When Li2MoO4Zr (P-6m2) is calculated with PBEsol, the formation energy from the elements is -2.23 eV per atom.